Computed values

At the PBEsol on HSE06 geometries level, Ir on Al's site in wurtzite AlN (space group P63mc) (charge +1, spin 1/2, about C1 symmetry, nucleus: Al with 4 N at 1.88 to 1.92 Å, 3.23 Å from the atom with the most spin) shows an aluminum-27 nuclear quadrupole coupling eQV_zz/h of -2.18 MHz and a spin-up minus spin-down electron count in the atom's Voronoi cell of 0.005 electrons.